{"formula": "low-density non-crystalline InGaZnO4 (mass density 4.75 g/cm³)", "case": "O atom (bonded to 1 In, 1 Ga and 1 Zn; 3.97 Å from the defect) at an O vacancy holding one H (charge +1; as H on metal; the missing O was bonded to 1 In, 1 Ga and 1 Zn; nearest metals In at 2.0 Å, Zn at 2.0 Å, Ga at 3.4 Å, In at 3.6 Å and Zn at 4.1 Å)", "xc": "LAK on r²SCAN geometries", "remark": "such values missed their lab check; a learned potential made the glass", "oxygen-17 quadrupolar coupling C_Q [MHz]": -5.43}